rhombohedral Mn6SiGe3 (R3m) by PET-OMat-S (machine-learned potential) => vt (polycrystal) 3.275 km/s, θD from elastic constants 453.1 K
monoclinic intermetallic ZnAl3 (C2/m) by r2SCAN meta-GGA => vt (polycrystal) 3.119 km/s, θD from elastic constants 416.0 K
tetragonal Ac4Cd4AsP3O4 (I4mm) by SevenNet-0 (machine-learned potential) => vt (polycrystal) 1.989 km/s, θD from elastic constants 237.9 K
monoclinic potassium rubidium bromide K5RbBr6 (Cm) by PET-OMAD-S+D3(BJ) (machine-learned potential) => vt (polycrystal) 1.546 km/s, θD from elastic constants 159.5 K
tetragonal Cs2MgBr2Cl2 (I4/mmm) by GGA-PBEsol => vt (polycrystal) 1.486 km/s, θD from elastic constants 154.9 K
orthorhombic intermetallic Nb3V3Fe2 (Fmmm) by MACE-MPA-0 (machine-learned potential) => vt (polycrystal) 3.032 km/s, θD from elastic constants 414.4 K
Ta4Mn5NbNi2 (C2/m) by PET-OMat-S (machine-learned potential) => vt (polycrystal) 2.524 km/s, θD from elastic constants 352.3 K
orthorhombic intermetallic AgPd7Al (Imm2) by EAM (force field) => vt (polycrystal) 2.000 km/s, θD from elastic constants 271.8 K
hexagonal Y6Cu6Te2Se (P-62m) by PET-OMAD-S (machine-learned potential) => vt (polycrystal) 2.012 km/s, θD from elastic constants 240.4 K
orthorhombic CdHg3SSe3 (Amm2) by GGA-PBEsol => vt (polycrystal) 1.405 km/s, θD from elastic constants 155.6 K
trigonal intermetallic MnPt2Ni9 (P-3m1) by GGA-PBEsol => vt (polycrystal) 2.911 km/s, θD from elastic constants 430.0 K
cubic hafnium uranium nitride Hf3UN4 (Pm-3m) by MACE-MPA-0 (machine-learned potential) => vt (polycrystal) 2.692 km/s, θD from elastic constants 387.8 K
monoclinic francium rubidium copper telluride FrRbCu2Te2 (Cm) by GGA-PBEsol => vt (polycrystal) 1.248 km/s, θD from elastic constants 129.3 K
cubic intermetallic Nb8TaAl3Mo4 (Pm-3m) by PET-OMat-S (machine-learned potential) => vt (polycrystal) 2.397 km/s, θD from elastic constants 311.7 K
orthorhombic ScAl4As3Se3 (Pmm2) by PET-OMat-S (machine-learned potential) => vt (polycrystal) 2.124 km/s, θD from elastic constants 238.6 K
orthorhombic SrPbCuO2F2 (Cmcm) by SevenNet-l3i5 (machine-learned potential) => vt (polycrystal) 2.274 km/s, θD from elastic constants 306.8 K